When antimony incorporated on the aluminum sublattice (SbAl) in Al3Ti (space group I4/mmm) (energetically preferred site among the inequivalent ones) is calculated with r2SCAN (remark: not checked against measurements), the Sb impurity formation energy, referenced to bulk Sb and bulk Al is 0.32 eV.

When the band of the Hf-Cl stretch of Cl bonded to Hf (mixed with the antisymmetric Hf-O stretch of OH bonded to two Hf; 2 modes per cell) at the reacting site before the step O-HfCl3* + H2O → O-HfCl2(OH)* + HCl (earlier: HfCl4 binds at O-H and loses Cl as HCl) on amorphous HfO2 surface model (OH coverage = 6.7 nm⁻²) (supercell cross-section 1.2 nm²) is calculated with PBEsol (remark: such values missed their lab check in r2SCAN+rVV10; one small patch, and a learned potential made the glass; less sure, as it couples to atoms that were held), the intensity-weighted average harmonic wavenumber is 369 cm-1.